| compound | symmetry | system | functional | result |
|---|---|---|---|---|
| CrMnSb2 | P-3m1, No. 164 | (01-11) facet | RPBE | adsorption energy of atomic hydrogen at the GGA-RPBE level 0.27 eV; adsorption energy of atomic chlorine at the GGA-RPBE level -0.83 eV; hydrogen adsorption energy minus chlorine adsorption energy calculated with the RPBE functional 1.11 eV |
| Co5GaMn4 | C2/m, No. 12 | (510) facet | RPBE | adsorption energy of atomic hydrogen at the GGA-RPBE level -0.69 eV |